DFT results

At the DFT (r2SCAN) level, a Sn(Hf)-Ca(Hf) pair in monoclinic HfO2 in P2_1/c, monoclinic (remark: some electrons of Ca_Hf–Sn_Hf(-4) may be the host's own) shows a pair binding energy (positive means attraction) for Ca(Hf)^-2 + Sn(Hf)^-2 → (Ca(Hf)-Sn(Hf))^-4 of -0.64 eV.